First-principles data

DFT-HSE06 gives monoclinic PbCd3S4 (lead cadmium sulfide) (space group Pm) a formation energy of -0.6 eV per atom.
DFT-r2SCAN predicts that cubic CaO2 (calcium peroxide) (space group Fm-3m) (remark: doubtful: a missing or small moment may come from starting with too little spin, or none) has a formation energy of -1.3 eV per atom. In experiments on CaO2 (I4/mmm), the formation enthalpy is -659.4 kJ/mol (298 K).
MACE-MPA-0 (machine-learned potential) gives orthorhombic Ta-Ni-Al-Ga compound TaNi3AlGa (space group Pmma) a formation energy of -0.4 eV per atom.
DFT-r2SCAN predicts that orthorhombic Pt-Ni compound Pt3Ni4 (space group Immm) (FM spin arrangement) has a formation energy of -0.1 eV per atom.
DFT-PBEsol gives orthorhombic Zr2CdN (zirconium cadmium nitride) (space group Cmcm) a formation energy of -1.1 eV per atom.
SevenNet-l3i5 (machine-learned potential) gives orthorhombic RuAs4 (ruthenium arsenide) (space group C222_1) a formation energy of -0.3 eV per atom.
DFT-PBEsol predicts that monoclinic Ag3HfBr7 (silver hafnium bromide) (space group Cm) has a formation energy of -0.9 eV per atom.
TM predicts that monoclinic ordered TiS0.8Se1.2 (space group Cm) (Cm ordering, 50% unlike pairs) (remark: doubtful: it includes the strain energy of another functional's geometry) has a formation energy of -1.3 eV per atom.
RPA@r2SCAN gives trigonal ordered CdSe0.5Te0.5 (space group P3m1) a formation energy of -0.6 eV per atom.
HSE06+D3(BJ) gives tetragonal CuInSb (copper indium antimonide) (space group I4mm) (remark: doubtful: it includes the strain energy of another functional's geometry) a formation energy of 0.1 eV per atom.
r2SCAN+D3(BJ) gives WTa2S4Se2 (space group P-6m2) a formation energy of -1.0 eV per atom.
BEEF-vdW gives Ti2Pd4Ni2B (space group I4/mmm) a formation energy of -0.3 eV per atom.